Calculated properties

compound  theory  stacking-fault energy slope [mJ/m² per at.%]  γ$_{SF}$ of the pure metal [mJ/m²]  excess volume per solute atom [Å3]
Ni in Cu  r²SCAN  2.22  51.1  -1.34
copper containing dissolved arsenic  r²SCAN  -7.83  51.1  5.12